Calculated properties

Compound; Space group; System; Theory; Remark; Result
PtCd2; Fm-3m; -; MACE-MPA-0 (machine-learned potential); -; bulk modulus K 77 GPa
Ga2SeS; -; two-dimensional crystal; DFT (PBEsol); doubtful; CBM depth below vacuum 3.72 eV
HfZrS4; P-3m1; -2.4% uniaxial strain along [1-100], other dimensions held; PBE+D3(BJ); without LO-TO splitting; top zone-centre optical mode 355 1/cm
I; Fmmm; -; r2SCAN+D3(BJ); -; near-Fermi-level density of states (DOS, window half-width ≈ 0.4 eV) 0.496 states/eV per atom
MgZnO2; Pmn21; -0.8% uniaxial strain along [001]; DFT (PBE); -; atomic volume 12.2 Å^3/atom
NbMo3S8; #25; -; PBE+D3(BJ); -; heat of formation -1.05 eV/atom
HfZr3N4; #12; -; DFT (PBEsol); without LO-TO splitting; top zone-centre optical mode 529 1/cm
CsCl-type CsH; Pm-3m; -; DFT (PBE); -; average high-frequency dielectric constant 3.567
Ge3Si; #187; -1.5% uniaxial strain along [0001]; PET-OMAD-S (machine-learned potential); -; lowest ω_opt(Γ) (< 0 if imaginary) 49.78 1/cm
Nb4AlTe8; #216; -1.5% biaxial strain in the (111) plane; DFT (PBEsol); -; "a-axis lattice constant 11.03 Å; ρ 7.040 g/cm^3; ⟨dNN⟩ 2.664 Å; shortest Te nearest-neighbour distance 2.617 Å; longest Te bond length in the first coordination shell 2.976 Å; out-of-plane strain ε⊥ for the (111) orientation 1.894 %"
PbZnS2; #8; +1.5% biaxial strain in the (010) plane; TASK; -; theoretical electronic band gap 2.03 eV
TaWCo6; #187; spins ferromagnetic; DFT (PBE); -; theoretical electronic band gap 0.00 eV
MgInGe; #216; -; DFT-LDA; without LO-TO splitting; top zone-centre optical mode 181 1/cm
Ta2Br; C2/m; -; PET-MAD-S 1.6 (machine-learned potential); -; atomic volume 18.7 Å^3/atom
MgCdS2; #160; -; RPBE; -; lowest ω_opt(Γ) (< 0 if imaginary) 62.27 1/cm
PbMgZr2O6; #160; -; DFT (PBEsol); -; "ρ 5.893 g/cm^3; ⟨dNN⟩ 2.042 Å; a-axis lattice constant 5.802 Å; cell parameter along the c axis 14.79 Å; average of the 3 shortest interatomic distances from the Mg site 2.000 Å"